Simulation summary

## carbon (#227), K interstitial
r2SCAN with HSE06 band edges results
remark: the carriers may be the host's own; a lower state may be missing; not converged with the cell's size
0–0 transition energy for hole capture starting from charge state 0: 2.77 eV
lattice relaxation energy for hole capture by the 0 charge state: 0.16 eV
mean phonon energy Eph for capture of a hole by the 0 charge state: 99 meV
lower bound to the Huang-Rhys S factor for hole capture at a centre in charge state 0: 1.6
classical barrier for nonradiative hole capture in charge state 0: 10.55 eV
PL FWHM (300 K, hole capture, initial charge 0): 0.30 eV

## decomposition of surface-bound BHCl to surface-bound BCl and hydrogen adatom on Ir(111)
harmonic transition-state theory on rev-vdW-DF2 results
remark: this method missed its lab check on barriers; the saddle is mainly another motion than the bond's breaking
log10(k1/s⁻¹), forward step, T = 200 °C: 11.8
log10(k1/s⁻¹), forward step, T = 300 °C: 12.0
log10(k1/s⁻¹), forward step, T = 400 °C: 12.2
log10(k_rev/s⁻¹) at 300 °C, per site at unit coverages: 2.6

## O–Sr pair (neutral atoms, isolated), lowest electronic state found, spin-unrestricted
scalar-relativistic r2SCAN results
2M_S at R = 1.6 Å: 0.00

## gas-phase reaction ZrCl3(NHEt) → ZrCl3(NH2) + C2H4
transition-state theory on ωB97M(2)//PBE0-D3(BJ) results
remark: not checked against measurements
log10[k∞(200 °C)/s⁻¹]: -20.7
log10[k∞(300 °C)/s⁻¹]: -14.7
log10[k∞(400 °C)/s⁻¹]: -10.4

## amorphous In-Zn mixed oxide with a molar In-to-Zn ratio of 1:5, Zn atom (bonded to 4 O at 1.87 to 2.08 Å), defect-free, quenched sample 1
r2SCAN meta-GGA results
remark: such values missed their lab check; a learned potential made the glass
⁶⁷Zn quadrupole coupling constant (C_Q): 26.6 MHz
electric-field-gradient (EFG) asymmetry η: 0.18

## Ru(0001) (clean surface), reaction Hf(NEtMe)4 → Hf(NEtMe)3* + NEtMe* (Hf(NEtMe)4 = tetrakis(ethylmethylamido)hafnium) at a full inhibitor layer of acetic acid (bound by AcOH → C2H3O2* + ½ H2; 7.6 per nm²), 1.57 nm² cell, gas at 10 Pa
transition-state theory on optB88-vdW//r2SCAN+rVV10 results
remark: not checked against measurements; a surface atom is drawn up, over an unknown barrier; from a constrained structure, not a true saddle; its electronic state is in doubt; the final products' energy is unknown; with estimated vibrations
log10 of the net rate per site in s⁻¹ at 150 °C, for this reaction in the absence of competing ones: -66.3
log10 of the net rate per site in s⁻¹ at 250 °C, for this reaction in the absence of competing ones: -55.0
log10 of the net rate per site in s⁻¹ at 350 °C, for this reaction in the absence of competing ones: -47.2

## nitrogen incorporated in place of oxygen in an amorphous Ga-Zn-O network (Ga-to-Zn ratio of 5 to 1), at an O site originally bonded to Ga at 1.90 Å, Ga at 1.92 Å, Zn at 2.01 Å, Zn at 2.12 Å
DD-PBE0 results
remark: a learned potential made the glass; not checked against measurements, and a related check on crystals missed; a single hole may be bound too weakly; one site in one model
effective electron correlation energy (U): -0.41 eV

## amorphous SiO2 with 4.1 OH per nm², Al atom (bonded to H and 2 C, and to O of the surface) of intact adsorbed AlHMe2, coverage 0.69 per nm²
HSE06 ΔSCF on r2SCAN+rVV10 geometries results
remark: its lab check passed, but had no case like this; one small patch, and a learned potential made the glass; the surface is metastable, as it has a lower form; its calibration, in a metal, may not carry over; at best metastable, as a reacted form is lower
Al 2p3/2 core-electron binding energy (CEBE) from the adsorbate-free substrate's vacuum level on a scale anchored to one measured line: 78.12 eV

## gas-phase reaction WO2Me2 → WO2Me + Me
PBE0-D3(BJ) results
reactant W-C distance to the leaving group: 2.099 angstrom
total Mayer-Wiberg bond order to the leaving ligand: 0.86
relaxed force constant of the bond that breaks: 254 N/m
sum of Bader atomic charges over the leaving ligand in the reactant: -0.38 e
De to unrelaxed fragments: 389 kJ mol⁻¹

## (0001)-oriented β-Si3N4 covered by NH2 and NH species at respective areal densities of 6.0 and 6.0 per nm², etch step (*N)2(*NH)SnF + HF(g) → (*N)2SnF2···*NH2 (HF adding across the Sn-N back bond (to *NH); Sn in place of the reacting Si atom), 1.50 nm² cell
rev-vdW-DF2//r2SCAN+rVV10 results
remark: r2SCAN+rVV10 missed its lab check on barriers; the saddle may be that of another motion
Ea (from the adsorbed state): 0.71 eV
ΔETS vs. isolated reactants: -0.03 eV
Ea,rev: 1.08 eV

## clean RuAl(110), C atom (bonded to 2 F, and to 2 Ru of the surface) of intact adsorbed CF2, coverage 1.00 per nm²
RPBE ΔSCF on r2SCAN+rVV10 geometries results
remark: not checked against measurements; at best metastable, as a reacted form is lower
XPS chemical shift of C 1s vs. C bonded to 2 F in CF2(g) (adsorbate-free surface work function added): -6.56 eV

## AlCpI2 adsorbed on Al/Co-terminated CoAl(110)
optB88-vdW//rev-vdW-DF2 results
remark: the same calculation in rev-vdW-DF2 missed its lab check on binding energies; a bond is so stretched that an adsorbate may be little more than its pieces; close to its periodic image, so may depend on the cell's size
free energy of adsorption with harmonic vibrational contributions at 200 °C and 10 Pa: -2.41 eV
free energy of adsorption with harmonic vibrational contributions at 300 °C and 10 Pa: -2.09 eV
free energy of adsorption with harmonic vibrational contributions at 400 °C and 10 Pa: -1.77 eV

## amorphous In-Ga-Zn oxide (In:Ga:Zn = 3:1:1), O atom (bonded to 2 In, 1 Ga and 1 Zn; 2.49 Å from the defect) at an O vacancy holding two H (charge 0; as two H on metals; the missing O was bonded to 3 In and 1 Ga; nearest metals Ga at 1.8 Å, In at 2.3 Å, In at 2.7 Å, In at 2.7 Å and In at 3.4 Å)
r2SCAN meta-GGA results
remark: not checked against measurements; a learned potential made the glass; with the core hole its sign may differ
initial-state contribution to the O 1s binding energy shift from the average over O atoms in the defect-free film: 0.21 eV
initial-state oxygen 1s core-electron binding energy minus that of the same atom without the defect: 0.03 eV

## aqueous species Ru(NH3)4(H2O)2³⁺, octahedral, doublet
B3LYP-D4/C-PCM with 12 explicit outer waters results
average Ru–NH3 bond length: 2.103 angstrom
average ruthenium–water bond length: 2.060 angstrom
nHB donated to outer-shell waters: 10
H-bond count with outer waters (solute as acceptor): 0.00

## reaction SiH3Cl* → SiH3* + Cl* on Si-terminated C54-TiSi2(111) precovered with 10.3 Cl per nm², 1.36 nm² cell
harmonic transition-state theory on optB88-vdW//rev-vdW-DF2 results
remark: the same calculation in rev-vdW-DF2 missed its lab check on clean surfaces' barriers; the layer has a lower arrangement that the search missed; the barrier may be too high, as the path starts above the reactants' lowest state; the surface itself rearranges; counts from the reactant's rearranged layer; the top may be too high, as its layer is in a higher form than the reactant's; may include a further rebuilding of the surface
base-10 logarithm of the reaction probability per incident gas molecule at 300 °C, if not blocked by the layer: -23.4

## gaseous GeMe2I2⁻, doublet, anion of: diiododimethylgermane
ωB97X-D3(BJ) results
stockholder (Hirshfeld) charge on Ge: 0.15 e
Hirshfeld charge per methyl ligand: -0.18 e
net charge on each I atom from Hirshfeld population analysis: -0.40 e
integrated spin density on the Ge atom (Hirshfeld partitioning): 0.46
Hirshfeld spin population per CH3 ligand: 0.06
Hirshfeld spin on each I: 0.21

## gas-phase reaction SiHF3 → SiF2 + HF
r2SCAN+rVV10//PBE0-D3(BJ) results
remark: the same calculation in ωB97M-V missed its lab check on main-group barriers
enthalpy barrier at 298 K for one step: 351.9 kJ mol⁻¹

## aqueous [Ni(C7H5O2)(H2O)5]⁺ ion, octahedral, triplet, ligand bound by 1 carboxyl O; ligand, in any protonation state: benzoate
B3LYP-D4/C-PCM with no outer waters results
Ni-O(carboxy) bond length: 2.029 angstrom
shortest Ni–O(water) distance: 2.077 angstrom
longest Ni–O(H2O) bond: 2.107 angstrom

## gaseous Pt(CO)(CNMe), name: carbonyl(methyl isocyanide)platinum
ωB97M-V//ωB97X-D3(BJ) results
remark: not checked against measurements
EA (adiabatic): 0.49 eV

## gas-phase negative ion formation via e⁻ + SiBr3I → SiBr3⁻ + I
r2SCAN-D4//ωB97X-D3(BJ) results
remark: not checked against measurements
minimum energy thermochemically required for the reaction at 0 K: -0.08 eV

## adsorbate-free Cu(100) surface, ordered monolayer of the thiol C12H26S (R-SH → RS* + ½ H2, R = dodecyl)
BEEF-vdW on rev-vdW-DF2 geometries results
remark: not checked against measurements; without the metal adatoms that real thiolates bind; a small difference, which magnifies errors
ΔE per added molecule (3.94 → 4.51 molecules/nm², ΔE < 0 favorable): -2.0 eV
ΔE per added molecule (4.51 → 5.26 molecules/nm², ΔE < 0 favorable): -0.4 eV

## interstitially incorporated K in amorphous TiSi2O6, charge +1, Fermi level at mid-gap, mean over cells' lowest sites
DD-PBE0 on r2SCAN geometries results
remark: not checked against measurements; a learned potential made the glass
incorporation energy relative to an isolated K atom: -4.54 eV

## molybdenum disilicide (#139), (110)-plane stacking fault, with a shift of 1/4[1-11], under 3% tensile strain along the plane's normal, counting the work against that constant stress
PBEsol on r2SCAN geometries results
remark: the same calculation in r2SCAN missed its lab check
planar fault energy: 366 mJ/m²

## amorphous indium gallium zinc oxide (In:Ga:Zn = 4:1:1 in atomic ratio) with interstitial hydrogen, mean over samples
DD-PBE0 results
remark: a learned potential made the glass; the activation energy is too high, to judge by measurements
Em (long-range, from the deepest site), q = +1: 1.42 eV

## aqueous cleavage of the Ga-O bond of Ga(OH)2(H2O)-OZn(OH)(H2O)2 (a cluster model of an oxide of In, Ga, Zn or Sn, such as IGZO or ITO) by oxalic acid, 3 further explicit waters, etchant at 1 mol/L, a path on which the metal first binds the new group
PBE0-D3(BJ)/SMD//B3LYP-D4 results
remark: this method missed its lab check; the vibrations don't confirm a saddle; includes the metal's uptake of water; the metal may hold too few waters; forms with a further bridge, which can be much lower, were left out
relative Gibbs energy of TS1 (Ga-O formation, 25 °C, separated reactants taken as zero): -19.8 kJ mol⁻¹

## gas-phase reaction AlMe2(OiPr) → AlHMe2 + Me2CO
PBE0-D3(BJ) results
remark: not checked against measurements; the saddle lies below the separated products
one-step enthalpic barrier at 298 K: 130.2 kJ mol⁻¹
single-step entropy of the transition state relative to the reactants at 298 K and 1 bar: -11 J/(mol K)

## SiGe:N (F-43m, N_N = 3.7×10²⁰ cm⁻³, 1.56% of Ge sites), ordered alloy, periodic array of neutral dopants, at the undoped r2SCAN lattice, site symmetry 3m, no spin-orbit coupling
TASK on r2SCAN geometries results
remark: not checked against measurements
shift of the valence band maximum on doping, referenced to the host atomic cores: -0.024 eV
Bloch character retained by the valence band edge: 94 %
VBM weight on N: 0.7 %
VBM spin splitting (minority − majority): -0.011 eV

## amorphous In-Zn mixed oxide with a molar In-to-Zn ratio of 1:1, In atom (bonded to 6 O; 3.76 Å from the defect) at an O vacancy holding two H (charge 0; as two H on metals; the missing O was bonded to 2 In and 1 Zn; nearest metals Zn at 1.9 Å, In at 2.0 Å, In at 2.1 Å, In at 3.1 Å and In at 3.4 Å)
r2SCAN meta-GGA results
remark: such values missed their lab check, which had only other elements; a learned potential made the glass; includes a lasting rearrangement of the glass
C_Q(¹¹⁵In): 151 MHz
electric-field-gradient (EFG) asymmetry η: 0.44

## amorphous InGaZnO4 generated with a cooling rate of 270 K/ps, O atom (neighbours Ga at 1.87 Å (which has 4 O), Zn at 2.07 Å (4 O), In at 2.15 Å (5 O), In at 2.29 Å (5 O); 4.48 Å from the defect) at an O vacancy holding one H (charge 0; as H on metal; the missing O was bonded to 2 In and 1 Zn; nearest metals In at 1.8 Å, In at 2.0 Å, In at 2.6 Å, Ga at 3.2 Å and Ga at 3.3 Å)
LAK on r2SCAN geometries results
remark: not checked against measurements; a learned potential made the glass; this form is never the stable one in HSE06
¹⁷O isotropic hfcc: -43.7 MHz
principal ¹⁷O hyperfine coupling constant of smallest magnitude: -33.6 MHz
principal ¹⁷O hyperfine coupling constant of intermediate magnitude: -33.7 MHz
¹⁷O hyperfine principal value (largest in magnitude): -63.7 MHz

## diffusion of the Al self-interstitial along the Σ7 (321)[-111] symmetric tilt grain boundary in CsCl-type NiAl
r2SCAN meta-GGA results
remark: not checked against measurements; the defect's lowest form includes an antisite, and might come apart
defect segregation energy, E_seg, from the NiAl bulk to the boundary (negative for attraction): -4.04 eV

## Na on Ta's site in amorphous Ta2N, mean over sites
r2SCAN meta-GGA results
remark: a learned potential made the glass
q_Bader(Na): 0.79 e
atomic volume of Na from Bader analysis: 6.8 Å3
Na magnetic moment: 0.0 Bohr magnetons
NN distance around Na: 2.25 angstrom

## trimolybdenum silicide(210) slab (#223), outer planes as cut: Mo/Mo4Si/Mo/Si at depths of 0.0/0.5/1.1/1.6 Å
r2SCAN+rVV10//rev-vdW-DF2 results
remark: not checked against measurements
E_vac − EF: 4.46 eV